{"compound": "Zn₂Be₂STe₃", "space_group": "Pmm2", "method": "HSE", "lattice parameter a [Å]": 4.012, "b lattice parameter [Å]": 4.041, "c [Å]": 11.46, "volumetric mass density [g/cc]": 5.037, "nearest-neighbor distance averaged over all atoms [Å]": 2.431, "mean interatomic distance between zinc and its 4 nearest neighbouring atoms [Å]": 2.554}
{"compound": "MgV2O4", "space_group": "I41/amd", "system": "Nb substituting for V, 1 in 8", "method": "GGA-PBEsol", "near-Fermi-level density of states (DOS, window half-width ≈ 0.4 eV) [states/eV per atom]": 0.530, "spin polarization ratio near the Fermi energy [%]": 5.79, "total magnetic moment per cell [Bohr magnetons]": 1.722, "largest local magnetic moment (spin contribution) [Bohr magnetons]": 1.662}
{"compound": "Sn₂W₂S₇Se", "space_group": "Cm", "system": "V_S× (site 2 of 5), 36-atom cell", "method": "r²SCAN", "near-Fermi-level density of states (DOS, window half-width ≈ 0.4 eV) [states/eV per atom]": 0.278}
{"compound": "AuAg12Sn3", "space_group": "Amm2", "method": "SOGGA", "near-Fermi-level density of states (DOS, window half-width ≈ 0.4 eV) [states/eV per atom]": 0.292}
{"compound": "Zn₅CdS₅Se", "space_group": "Cm", "system": "V_Zn× (site 1 of 5), 36-atom cell, from the pure elements", "method": "GGA-PBEsol", "energy of formation [eV]": 3.62}
{"compound": "Cu₄Hf₃Si₂(101̄0) surface", "space_group": "P6̄2m", "system": "21.6 Å film", "method": "HSE", "near-Fermi-level density of states (DOS, window half-width ≈ 0.2 eV) [states/eV per atom]": 0.287}
{"compound": "NbPd3Zn2", "space_group": "P4/mmm", "system": "Mo substituting for Nb, 1 in 4", "method": "r2SCAN+SOC", "near-Fermi-level density of states (DOS, window half-width ≈ 0.4 eV) [states/eV per atom]": 0.404}
{"compound": "B2 iron monosilicide", "system": "Ga_Fe, 1 in 16", "method": "r²SCAN", "near-Fermi-level density of states (DOS, window half-width ≈ 0.4 eV) [states/eV per atom]": 0.655}
{"compound": "BaCuCrTe3", "space_group": "P21/m", "method": "r²SCAN", "lattice parameter a [Å]": 8.757, "b lattice parameter [Å]": 4.260, "c [Å]": 9.644, "volumetric mass density [g/cc]": 6.101, "nearest-neighbor distance averaged over all atoms [Å]": 2.820, "conventional unit-cell parameter β [°]": 105.9}
{"compound": "CoRb₂I₄", "space_group": "P2₁/m", "method": "r²SCAN", "largest local magnetic moment (spin contribution) [Bohr magnetons]": 2.490}
{"compound": "Zn₂Ag₂La(100) surface", "space_group": "I4/mmm", "system": "6.4 Å film", "method": "GGA-PBEsol", "work function [eV]": 3.53}
{"compound": "Pd₉HfSc₂", "space_group": "P4/mmm", "system": "V_Pd× (site 1 of 4), 24-atom cell, from the pure elements", "method": "MS1", "remark": "doubtful: it includes the strain energy of another functional's geometry", "energy of formation [eV]": 2.25}